{"formula": "Hf₂TiC₃", "sg": "Pnma, orthorhombic", "xc": "r2SCAN", "absorption of a small sphere in water (400 to 700 nm) [μm²/μm³]": 14, "absorption of a small sphere in water (700 to 1350 nm) [μm²/μm³]": 6.5}
{"formula": "CaY2Si6", "sg": "P6/mmm", "xc": "r2SCAN", "absorption of a small sphere in water (400 to 700 nm) [μm²/μm³]": 17, "absorption of a small sphere in water (700 to 1350 nm) [μm²/μm³]": 3.5}
{"formula": "K₃Y₂RhO₆", "sg": "C2/m, monoclinic", "xc": "HSE06", "calculated least direct gap [eV]": 3.81, "calculated band gap with spin-orbit coupling [eV]": 3.72}
{"formula": "C4H4CuIN2S", "sg": "P-1", "xc": "r2SCAN+rVV10", "elastic constant (C24) [GPa]": 1.6, "elastic constant (C25) [GPa]": -0.9, "elastic constant (C26) [GPa]": -10.3, "elastic constant (C34) [GPa]": 1.9, "elastic constant (C35) [GPa]": 3.4, "elastic constant (C36) [GPa]": -2.6}
{"formula": "CsAg₂AuS₂", "sg": "C2/m, monoclinic", "xc": "HSE06", "calculated least direct gap [eV]": 2.99, "calculated band gap with spin-orbit coupling [eV]": 2.49, "calculated least direct gap with spin-orbit coupling [eV]": 2.87}
{"formula": "Rb₂PbHg₂Se₄", "sg": "C2/m, monoclinic", "xc": "HSE06", "calculated least direct gap [eV]": 2.07, "calculated band gap with spin-orbit coupling [eV]": 1.49, "calculated least direct gap with spin-orbit coupling [eV]": 1.96}
{"formula": "Sc₂TiCu", "sg": "P4/mmm, tetragonal", "xc": "r2SCAN", "unscreened plasma energy of free electrons [eV]": 2.92, "least unscreened plasma energy over polarisations [eV]": 2.35, "lowest plasmon [eV]": 13.45, "plasmonic quality −ε1/ε2 at 633 nm": 0.19, "sunlight absorbed by an opaque piece [%]": 42, "daylight through a 10 nm film [%]": 29}
{"formula": "Ba5SrPd4", "sg": "C2/m", "xc": "r2SCAN", "nearest neighbours (Ba–Pd) [Å]": 3.08, "nearest neighbours (Sr–Pd) [Å]": 3.22}